compound, space group, case, theory, result
Al4 C6 Ti3, R-3m, "substitutional Zr on the Ti site (Zr_Ti) (site 2 of 2), 1-in-12 replacement", DFT (r2SCAN), unit cell dimension a 3.226 angstrom; lattice parameter c 47.26 angstrom; average distance from the dopant site to its 6 nearest neighbors 2.301 angstrom; relative change in mean atomic volume 1.150 %
ZnNbF6, Immm, -, DFT (r2SCAN), unit cell dimension a 5.645 angstrom; b-axis length 5.647 angstrom; lattice parameter c 7.985 angstrom; ρ 3.553 g/cc; average nearest-neighbor distance ⟨dNN⟩ 1.984 angstrom; average nearest-neighbor distance around Nb (CN = 6) 1.980 angstrom